First-principles data

O-covered Mo(110) (0.50 ML, threefold sites, 2×1), surface Mo atom (bonded to 2 O and 10 Mo, and to I of the adsorbate; 1.2 Å below the adsorbate-free surface's top heavy atom; one of 2 alike) beside intact adsorbed HfI4, coverage 0.89 per nm² by RPBE ΔSCF on r2SCAN+rVV10 geometries (remark: its lab check passed, but had no case like this) → core-level Mo 3d5/2 binding energy (from the Fermi level, calibrated to one measured line) 228.14 eV, core-level Mo 3d5/2 binding-energy shift (relative to the substrate's own line) 0.24 eV
amorphous HfO2 with 6.7 OH per nm², N atom (bonded to 2 H and N; accepting an H bond from O, donating an H bond to O) of intact adsorbed N2H4, coverage 0.84 per nm² by r2SCAN ΔSCF on r2SCAN+rVV10 geometries (remark: not checked against measurements; one small patch, and a learned potential made the glass) → core-level N 1s binding-energy shift (relative to N bonded to 2 H and N in gaseous N2H4) -0.53 eV, initial-state part of the N 1s shift (relative to N bonded to 2 H and N in gaseous N2H4) 1.22 eV, final-state (screening) part of the N 1s shift (relative to N bonded to 2 H and N in gaseous N2H4) -1.75 eV
wurtzite AlN doped with In (25% of all cation sites), with the dopants filling adjacent c-planes in sequence, stress-free, Al36In12N48 cell by DFT-HSE06 (remark: this method missed its lab check) → computed band gap (counting any defect levels) 2.68 eV
a-In-Zn-O (cation ratio In:Zn = 1:3), In atom (bonded to 4 O and 1 H; to 5 O without the defect; 2.09 Å from the defect) at interstitial H (charge -1; as H on metal; nearest metals In at 2.0 Å, In at 2.1 Å, Zn at 2.4 Å, Zn at 2.6 Å and Zn at 2.7 Å) by DFT-r2SCAN (remark: such values missed their lab check, which had only other elements; a learned potential made the glass; usually not the lowest form at this charge; the sign means little, as η is near 1) → quadrupole coupling C_Q of ¹¹⁵In -243 MHz, field-gradient asymmetry η 0.96
bare amorphous InGaZnO4, C atom (bonded to F and 2 C, and to Ga of the surface) of intact adsorbed hexafluorobutadiene, coverage 0.86 per nm² by r2SCAN ΔSCF on r2SCAN+rVV10 geometries (remark: not checked against measurements; one small patch, and a learned potential made the glass; a bond of the surface opens) → core-level C 1s binding-energy shift (relative to C bonded to 2 C and F in gaseous C4F6) -2.08 eV, initial-state part of the C 1s shift (relative to C bonded to 2 C and F in gaseous C4F6) -0.18 eV, final-state (screening) part of the C 1s shift (relative to C bonded to 2 C and F in gaseous C4F6) -1.90 eV
O-deficient site (V_O) with added H close to the a-HfO2/a-In2O3 interface, 5.4 Å into the amorphous HfO2 from interface 1 by TASK (remark: one site in one model; one charge is only metastable; the passivant doesn't stay bonded at the defect; includes a wider rearrangement of the stack; the same calculation in HSE06 missed its lab check) → transition level above valence band of amorphous In2O3 (+3/+1) 2.74 eV
alpha-quartz SiO2 (space group P3221), As on Si's site next to interstitial H, net spin 0 μB at charge 0 and 1 μB at charge -1 by DD-r2SCAN + one-dimensional multiphonon theory with HSE06 coupling (remark: it has rearranged away from the named sites; one charge is never the lowest (negative U); one vibration describes it poorly; from an extrapolated curve; such values missed their lab check badly, and real capture can be far faster) → direct multiphonon capture cross-section at 300 K (electron capture at charge 0) 5.1e-19 cm²
cubic Ir (iridium) (space group Fm-3m, No. 225), substrate-free layer, 3.11 nm thick, parallel to the (111) plane, 14 atomic layers, with 7.8 O atoms/nm² adsorbed in an ordered layer on the top face by PBEsol on rescaled r2SCAN geometries → density of states at the Fermi level (per atom of the conductor) 0.969 states/(eV atom)
a-In-Zn-O (cation ratio In:Zn = 1:1), O atom (neighbours Zn at 1.93 Å (which has 4 O), In at 2.08 Å (5 O), Zn at 2.12 Å (4 O), In at 2.24 Å (6 O); 2.93 Å from the defect) at an O vacancy (charge +2; the missing O was bonded to 1 In and 3 Zn; nearest metals Zn at 2.3 Å, Zn at 2.3 Å, Zn at 2.5 Å, In at 2.5 Å and Zn at 3.0 Å), 1 eV broadening, energy scale calibrated to ZnO's measured peak by LAK with a full core hole on r2SCAN geometries (remark: not checked against measurements; a learned potential made the glass) → peak cross-section of the O K-edge absorption (1st of 3 peaks) 0.86 Mb, peak cross-section of the O K-edge absorption (2nd of 3 peaks) 0.64 Mb, peak cross-section of the O K-edge absorption (3rd of 3 peaks) 0.52 Mb
amorphous InGaZnO_x (In/Ga/Zn molar ratio 3/1/2), O atom (neighbours Ga at 1.82 Å (which has 4 O), In at 2.11 Å (5 O), Zn at 2.18 Å (4 O), In at 2.22 Å (6 O); 1.58 Å from the defect) at an O vacancy (charge +2; the missing O was bonded to 1 In, 2 Ga and 1 Zn; nearest metals Zn at 2.0 Å, In at 2.1 Å, Ga at 2.2 Å, Ga at 2.3 Å and In at 3.7 Å) by LAK ΔSCF on r2SCAN geometries (remark: not checked against measurements; a learned potential made the glass; includes a lasting rearrangement of the glass; without the cell's charged background, about 0.2 eV higher per unit of positive charge) → core-level O 1s binding-energy shift (relative to its element's mean in the defect-free film) 0.68 eV
Ru (0001), bare, reaction Mo(NMe2)4 → Mo(NMe2)3* + NMe2* (Mo(NMe2)4 = tetrakis(dimethylamido)molybdenum), 1.01 nm² cell by RPBE//r2SCAN+rVV10 (remark: not checked against measurements) → reaction energy (from the separated reactants to the adsorbed products) -0.85 eV
diamond-cubic Ge (space group Fd-3m), B on Ge's site next to Sn on Ge's site, at the measured lattice, charge -1, atom: Sn with 1 B at 2.30 Å and 3 Ge at 2.61 Å, part of the defect by DFT-r2SCAN → Bader charge of Sn (ground state) 0.43 e